Simulation summary

At the rev-vdW-DF2 level, Rh(acac)3 adsorbed on Si-precovered Rh(211) (4.5 Si/nm²) (1.78 nm² cell, acac: acetylacetonate) shows a minimum bond length from adsorbed-species carbon to surface rhodium of 2.10 angstrom, a minimum bond length from adsorbed-species oxygen to surface silicon of 1.72 angstrom, a minimum bond length from adsorbed-species oxygen to surface rhodium of 2.22 angstrom, a length of the longest C-C bond within the adsorbed species of 1.51 angstrom, a d_max(Rh-O) within the adsorbate of 2.16 angstrom and a d_max(C-O) within the adsorbate of 1.46 angstrom.